{"compound": "amorphous In-Ga-Zn oxide (In:Ga:Zn = 2:1:2)", "system": "O atom (bonded to 4 Zn at 1.94 to 2.02 Å), defect-free, quenched sample 5", "method": "HSE06 on r²SCAN geometries", "remark": "such values missed their lab check; a learned potential made the glass", "¹⁷O QCC (C_Q) [MHz]": -1.97}
{"compound": "amorphous InGaZnO_x (In/Ga/Zn molar ratio 2/3/1)", "system": "O atom (bonded to 1 In, 1 Ga and 1 Zn at 1.83 to 2.11 Å), pristine, quenched model 3", "method": "HSE06 on r²SCAN geometries", "remark": "such values missed their lab check; a learned potential made the glass", "¹⁷O QCC (C_Q) [MHz]": 5.29}
{"compound": "amorphous InGaZnO_x (In/Ga/Zn molar ratio 1/3/2)", "system": "O atom (bonded to 1 In and 2 Ga; to 1 In, 2 Ga and 1 Zn without the defect; 2.46 Å from the defect) at interstitial H (charge -1; as H on metal; nearest metals In at 1.9 Å, Ga at 1.9 Å, Zn at 2.0 Å, Ga at 3.1 Å and Ga at 3.3 Å)", "method": "LAK on r²SCAN geometries", "remark": "such values missed their lab check; a learned potential made the glass; usually not the lowest form at this charge", "¹⁷O QCC (C_Q) [MHz]": 4.85}
{"compound": "amorphous In-Ga-Zn oxide (In:Ga:Zn = 1:4:1)", "system": "O atom (bonded to 3 Ga and 1 Zn; 2.86 Å from the defect) at interstitial H (charge +1; as a hydroxyl; nearest metals Ga at 2.5 Å, Ga at 2.5 Å, Ga at 2.8 Å, Ga at 2.8 Å and In at 3.0 Å)", "method": "r²SCAN", "remark": "such values missed their lab check; a learned potential made the glass", "¹⁷O QCC (C_Q) [MHz]": 1.22, "asymmetry parameter of the nuclear quadrupole interaction": 0.62}
{"compound": "amorphous InGaZnO_x (In/Ga/Zn molar ratio 4/1/1)", "system": "O atom (bonded to 2 In, 1 Ga and 1 Zn; 3.99 Å from the defect) at interstitial H (charge -1; as a hydroxyl; nearest metals Zn at 2.5 Å, In at 2.5 Å, In at 2.7 Å, In at 2.8 Å and In at 3.0 Å)", "method": "r²SCAN", "remark": "such values missed their lab check; a learned potential made the glass; metals trap two of the electrons, and in HSE06 such forms are almost never as stable as charge +1; includes a lasting rearrangement of the glass", "¹⁷O QCC (C_Q) [MHz]": -2.35, "asymmetry parameter of the nuclear quadrupole interaction": 0.34}
{"compound": "Ga-Zn-O in the amorphous phase (Ga:Zn at. ratio 1:2)", "system": "O atom (bonded to 4 Zn; 2.79 Å from the defect) at interstitial H (charge -1; as H on metal; nearest metals Zn at 1.7 Å, Ga at 1.7 Å, Zn at 2.7 Å, Zn at 3.0 Å and Zn at 3.1 Å)", "method": "HSE06 on r²SCAN geometries", "remark": "such values missed their lab check; a learned potential made the glass; usually not the lowest form at this charge", "¹⁷O QCC (C_Q) [MHz]": -0.93}
{"compound": "amorphous InGaZnO4 (cooled at 3 K/ps)", "system": "O atom (bonded to 2 In, 1 Ga and 1 Zn; 3.08 Å from the defect) at an O vacancy with one H 2.3 Å away (charge -1; as H on metal; the missing O was bonded to 2 In and 1 Ga; the metals nearest to the vacant site are Ga at 1.4 Å, In at 1.8 Å, In at 2.2 Å, Ga at 3.3 Å and Zn at 3.5 Å)", "method": "HSE06 on r²SCAN geometries", "remark": "such values missed their lab check; a learned potential made the glass; metals trap two of the electrons, and in HSE06 such forms are almost never as stable as charge +1", "¹⁷O QCC (C_Q) [MHz]": 2.74}
{"compound": "In-Zn-O in the amorphous phase (In:Zn at. ratio 5:1)", "system": "O atom (bonded to 4 In at 2.05 to 2.47 Å) (the lower in coupling of 2 such), pristine, quenched model 7", "method": "HSE06 on r²SCAN geometries", "remark": "such values missed their lab check; a learned potential made the glass", "¹⁷O QCC (C_Q) [MHz]": -3.51}
{"compound": "amorphous Ga-Zn oxide (Ga:Zn = 2:1)", "system": "O atom (bonded to 2 Ga and 2 Zn; 3.68 Å from the defect) at interstitial H (charge -1; as a hydroxyl; nearest metals Ga at 2.3 Å, Zn at 2.4 Å, Ga at 2.5 Å, Ga at 2.5 Å and Zn at 2.7 Å)", "method": "LAK on r²SCAN geometries", "remark": "such values missed their lab check; a learned potential made the glass; metals trap two of the electrons; includes a lasting rearrangement of the glass", "¹⁷O QCC (C_Q) [MHz]": 2.78}
{"compound": "amorphous InGaZnO_x (In/Ga/Zn molar ratio 5/1/6)", "system": "O atom (bonded to 4 Zn; 3.23 Å from the defect) at an O vacancy (charge +2; the missing O was bonded to 2 In and 2 Zn; nearest metals Zn at 2.1 Å, In at 2.2 Å, In at 2.6 Å, Zn at 2.8 Å and Zn at 3.1 Å)", "method": "r²SCAN", "remark": "such values missed their lab check; a learned potential made the glass; the sign means little, as η is near 1", "¹⁷O QCC (C_Q) [MHz]": -3.23, "asymmetry parameter of the nuclear quadrupole interaction": 1}
{"compound": "amorphous Ga-Zn oxide (Ga:Zn = 1:1)", "system": "O atom (bonded to 2 Ga and 1 Zn; 2.99 Å from the defect) at an O vacancy with one H 2.2 Å away (charge -1; as H on metal; the missing O was bonded to 1 Ga and 3 Zn; the metals nearest to the vacant site are Ga at 1.5 Å, Zn at 1.7 Å, Zn at 1.8 Å, Zn at 2.0 Å and Ga at 3.3 Å)", "method": "HSE06 on r²SCAN geometries", "remark": "such values missed their lab check; a learned potential made the glass; metals trap two of the electrons", "¹⁷O QCC (C_Q) [MHz]": 4.36}
{"compound": "In-Zn-O in the amorphous phase (In:Zn at. ratio 2:1)", "system": "O atom (bonded to 4 In; to 3 In without the defect; 2.60 Å from the defect) at an O vacancy holding two H (charge 0; as two H on metals; the missing O was bonded to 4 In; nearest metals In at 1.9 Å, In at 2.1 Å, In at 2.4 Å, In at 2.6 Å and In at 3.4 Å)", "method": "HSE06 on r²SCAN geometries", "remark": "such values missed their lab check; a learned potential made the glass", "¹⁷O QCC (C_Q) [MHz]": -3.70}
{"compound": "In-Zn-O in the amorphous phase (In:Zn at. ratio 1:1)", "system": "O atom (neighbours Zn at 1.88 Å (which has 4 O), In at 2.01 Å (4 O), In at 2.15 Å (6 O); 2.73 Å from the defect) at an O vacancy holding two H (charge 0; as two H on metals; the missing O was bonded to 3 In and 1 Zn; nearest metals Zn at 1.9 Å, In at 2.1 Å, In at 2.2 Å, In at 2.8 Å and In at 3.0 Å)", "method": "r²SCAN", "remark": "such values missed their lab check; a learned potential made the glass", "¹⁷O QCC (C_Q) [MHz]": 5.15, "asymmetry parameter of the nuclear quadrupole interaction": 0.35}
{"compound": "a-In2O3", "system": "O atom (bonded to 4 In at 2.04 to 2.38 Å), pristine, quenched model 5", "method": "r²SCAN", "remark": "such values missed their lab check; a learned potential made the glass", "¹⁷O QCC (C_Q) [MHz]": 3.55, "asymmetry parameter of the nuclear quadrupole interaction": 0.67}
{"compound": "a-Ga2O3", "system": "O atom (bonded to 3 Ga; 3.51 Å from the defect) at an O vacancy (charge +2; the missing O was bonded to 3 Ga; nearest metals Ga at 2.1 Å, Ga at 2.2 Å, Ga at 3.0 Å, Ga at 3.1 Å and Ga at 3.3 Å)", "method": "r²SCAN", "remark": "such values missed their lab check; a learned potential made the glass", "¹⁷O QCC (C_Q) [MHz]": 6.01, "asymmetry parameter of the nuclear quadrupole interaction": 0.35}
{"compound": "amorphous InGaZnO_x (In/Ga/Zn molar ratio 1/1/2)", "system": "O atom (bonded to 2 Ga and 1 Zn; 3.14 Å from the defect) at an O vacancy holding one H (charge -1; as H on metal; the missing O was bonded to 2 Ga and 1 Zn; nearest metals Ga at 1.5 Å, Ga at 1.7 Å, Zn at 2.1 Å, Zn at 3.2 Å and Zn at 3.4 Å)", "method": "LAK on r²SCAN geometries", "remark": "such values missed their lab check; a learned potential made the glass; metals trap two of the electrons, and in HSE06 such forms are almost never as stable as charge +1", "¹⁷O QCC (C_Q) [MHz]": 4.70}
{"compound": "Ga-Zn-O in the amorphous phase (Ga:Zn at. ratio 1:5)", "system": "O atom (bonded to 4 Zn; 3.13 Å from the defect) at an O vacancy (charge +2; the missing O was bonded to 1 Ga and 3 Zn; nearest metals Zn at 2.3 Å, Zn at 2.4 Å, Zn at 2.5 Å, Ga at 3.1 Å and Zn at 3.4 Å)", "method": "LAK on r²SCAN geometries", "remark": "such values missed their lab check; a learned potential made the glass; includes a lasting rearrangement of the glass; the sign means little, as η is near 1", "¹⁷O QCC (C_Q) [MHz]": 1.38}
{"compound": "In-Ga-O in the amorphous phase (In:Ga at. ratio 1:1)", "system": "O atom (bonded to 1 In and 2 Ga at 1.82 to 2.08 Å), pristine, quenched model 8", "method": "HSE06 on r²SCAN geometries", "remark": "such values missed their lab check; a learned potential made the glass", "¹⁷O QCC (C_Q) [MHz]": 5.25}
{"compound": "amorphous InGaZnO_x (In/Ga/Zn molar ratio 3/2/1)", "system": "O atom (bonded to 1 In, 1 Ga and 1 Zn; 2.97 Å from the defect) at an O vacancy (charge 0; the missing O was bonded to 2 In, 1 Ga and 1 Zn; nearest metals Zn at 1.5 Å, Ga at 1.7 Å, In at 2.2 Å, In at 2.7 Å and In at 3.2 Å)", "method": "HSE06 on r²SCAN geometries", "remark": "such values missed their lab check; a learned potential made the glass", "¹⁷O QCC (C_Q) [MHz]": 3.76}
{"compound": "amorphous In-Zn oxide (In:Zn = 1:2)", "system": "O atom (bonded to 2 In and 2 Zn at 1.90 to 2.18 Å), defect-free, quenched sample 7", "method": "HSE06 on r²SCAN geometries", "remark": "such values missed their lab check; a learned potential made the glass", "¹⁷O QCC (C_Q) [MHz]": 1.75}
{"compound": "amorphous In-Ga oxide (In:Ga = 1:2)", "system": "O atom (bonded to 1 In and 2 Ga at 1.89 to 2.11 Å) (the higher in coupling of 2 such), defect-free, quenched sample 5", "method": "HSE06 on r²SCAN geometries", "remark": "such values missed their lab check; a learned potential made the glass", "¹⁷O QCC (C_Q) [MHz]": 4.80}
{"compound": "amorphous In-Ga-Zn oxide (In:Ga:Zn = 1:3:6)", "system": "O atom (bonded to 1 Ga and 3 Zn; 2.59 Å from the defect) at an O vacancy with one H 2.3 Å away (charge -1; as H on metal; the missing O was bonded to 1 Ga and 3 Zn; the metals nearest to the vacant site are Ga at 1.5 Å, Zn at 1.7 Å, Zn at 1.7 Å, Zn at 2.6 Å and In at 3.4 Å)", "method": "r²SCAN", "remark": "such values missed their lab check; a learned potential made the glass; metals trap two of the electrons, and in HSE06 such forms are almost never as stable as charge +1", "¹⁷O QCC (C_Q) [MHz]": -2.53, "asymmetry parameter of the nuclear quadrupole interaction": 0.35}
{"compound": "amorphous In-Ga oxide (In:Ga = 3:1)", "system": "O atom (bonded to 3 In and 1 Ga at 1.87 to 2.38 Å), defect-free, quenched sample 5", "method": "HSE06 on r²SCAN geometries", "remark": "such values missed their lab check; a learned potential made the glass", "¹⁷O QCC (C_Q) [MHz]": 2.65}
{"compound": "In-Ga-O in the amorphous phase (In:Ga at. ratio 2:1)", "system": "O atom (bonded to 3 Ga; 3.73 Å from the defect) at interstitial H (charge +1; as a hydroxyl; nearest metals Ga at 2.4 Å, In at 2.6 Å, Ga at 2.7 Å, In at 2.7 Å and Ga at 2.8 Å)", "method": "r²SCAN", "remark": "such values missed their lab check; a learned potential made the glass", "¹⁷O QCC (C_Q) [MHz]": 5.68, "asymmetry parameter of the nuclear quadrupole interaction": 0.11}
{"compound": "amorphous In-Zn oxide (In:Zn = 1:5)", "system": "O atom (bonded to 1 In and 3 Zn at 1.97 to 2.13 Å) (the lower in coupling of 2 such), defect-free, quenched sample 6", "method": "r²SCAN", "remark": "such values missed their lab check; a learned potential made the glass", "¹⁷O QCC (C_Q) [MHz]": 2.08, "asymmetry parameter of the nuclear quadrupole interaction": 0.63}
{"compound": "Ga-Zn-O in the amorphous phase (Ga:Zn at. ratio 5:1)", "system": "O atom (bonded to 3 Ga at 1.84 to 1.91 Å), pristine, quenched model 8", "method": "r²SCAN", "remark": "such values missed their lab check; a learned potential made the glass", "¹⁷O QCC (C_Q) [MHz]": 4.24, "asymmetry parameter of the nuclear quadrupole interaction": 0.48}
{"compound": "In-Ga-O in the amorphous phase (In:Ga at. ratio 1:5)", "system": "O atom (bonded to 3 Ga at 1.83 to 1.98 Å), pristine, quenched model 3", "method": "r²SCAN", "remark": "such values missed their lab check; a learned potential made the glass", "¹⁷O QCC (C_Q) [MHz]": 4.69, "asymmetry parameter of the nuclear quadrupole interaction": 0.62}
{"compound": "amorphous InGaZnO_x (In/Ga/Zn molar ratio 2/1/3)", "system": "O atom (bonded to 2 In, 1 Ga and 1 Zn; to 1 In, 1 Ga and 1 Zn without the defect; 2.87 Å from the defect) at an O vacancy (charge +2; the missing O was bonded to 3 In and 1 Zn; nearest metals In at 2.3 Å, In at 2.3 Å, In at 2.4 Å, Zn at 2.8 Å and Zn at 3.3 Å)", "method": "HSE06 on r²SCAN geometries", "remark": "such values missed their lab check; a learned potential made the glass", "¹⁷O QCC (C_Q) [MHz]": -3.65}
{"compound": "amorphous InGaZnO_x (In/Ga/Zn molar ratio 10/1/1)", "system": "O atom (bonded to 3 In and 1 Zn; 2.72 Å from the defect) at an O vacancy (charge +2; the missing O was bonded to 2 In and 1 Zn; nearest metals Zn at 1.7 Å, In at 2.5 Å, In at 2.6 Å, In at 3.4 Å and In at 3.5 Å)", "method": "LAK on r²SCAN geometries", "remark": "such values missed their lab check; a learned potential made the glass", "¹⁷O QCC (C_Q) [MHz]": -3.58}